Computed values

At the r2SCAN+rVV10 level, a surface O atom (bonded to 3 Zr, and to Hf of the adsorbate; 1.1 Å below the adsorbate-free surface's top heavy atom; one of 2 alike) beside the adsorbed product of the step O-H* + O-Hf(NMe2)3* → (O)2Hf(NMe2)2* + HNMe2 (earlier: Hf(NMe2)4 binds at O-H and loses NMe2 as HNMe2) on hydroxylated monoclinic ZrO2(-111), with 4.5 bridging OH per nm² (coverage 0.75 per nm²) (remark: the product may have lower forms) shows a shortest bond length O-Zr of 2.13 Å, a longest bond length O-Zr of 2.34 Å and a bond length O-Hf (to the adsorbate) of 2.47 Å.